When fluorine replacing oxygen complexed with nitrogen replacing oxygen in alpha-Al2O3 (charge +1, spin 1/2, about C1 symmetry, nucleus: F with 3 Al at 1.89 to 2.16 Å, part of the defect, 2.66 Å from the atom with the most spin) is calculated with HSE06 hybrid DFT (remark: in a test radical the isotropic part was over 25% off the all-electron value), the ¹⁹F principal hyperfine coupling constant (smallest in magnitude) is -6.48 MHz, the principal value of A(¹⁹F) with the second-largest magnitude is -15.1 MHz, the principal value of A(¹⁹F) with the largest magnitude is -15.3 MHz and the core-polarization contribution to the isotropic ¹⁹F hyperfine constant is 0.23 MHz. We ran HSE06 hybrid DFT on Ag on Zn's site next to F on O's site in wurtzite ZnO (space group P63mc) (charge +1, spin 1/2, about Cs symmetry, nucleus: F with 3 Zn at 2.08 to 2.11 Å, part of the defect, 2.58 Å from the atom with the most spin) (remark: in a test radical the isotropic part was over 25% off the all-electron value) and found that its ¹⁹F principal hyperfine coupling constant (smallest in magnitude) is -10.7 MHz, its principal value of A(¹⁹F) with the second-largest magnitude is -17.5 MHz, its principal value of A(¹⁹F) with the largest magnitude is -18.0 MHz and its core-polarization contribution to the isotropic ¹⁹F hyperfine constant is 0.37 MHz. We ran HSE06 hybrid DFT on fluorine replacing oxygen complexed with fluorine replacing oxygen in cubic Y2O3 (charge +1, spin 1/2, about C1 symmetry, nucleus: F with 4 Y at 2.28 to 2.49 Å, part of the defect, 2.32 Å from the atom with the most spin) (remark: this charge is never the stable one; in a test radical the isotropic part was over 25% off the all-electron value) and found that its ¹⁹F principal hyperfine coupling constant (smallest in magnitude) is 195 MHz, its principal value of A(¹⁹F) with the second-largest magnitude is 198 MHz, its principal value of A(¹⁹F) with the largest magnitude is 279 MHz and its core-polarization contribution to the isotropic ¹⁹F hyperfine constant is -14.2 MHz. We ran HSE06 hybrid DFT on fluorine replacing oxygen complexed with hafnium replacing germanium in alpha-quartz GeO2 (charge 0, spin 1/2, about C1 symmetry, nucleus: F with 1 Hf at 1.97 Å, part of the defect, 2.41 Å from the atom with the most spin) (remark: this charge is never the stable one; in a test radical the isotropic part was over 25% off the all-electron value) and found that its ¹⁹F principal hyperfine coupling constant (smallest in magnitude) is 295 MHz, its principal value of A(¹⁹F) with the second-largest magnitude is 298 MHz, its principal value of A(¹⁹F) with the largest magnitude is 785 MHz and its core-polarization contribution to the isotropic ¹⁹F hyperfine constant is -108 MHz.